At the revPBE level, WO3 (space group Pm-3m) (remark: doubtful: it includes the strain energy of another functional's geometry) shows a relative energy E<sub>rel</sub> (reference: P4/ncc structure) of 26.96 meV atom⁻¹.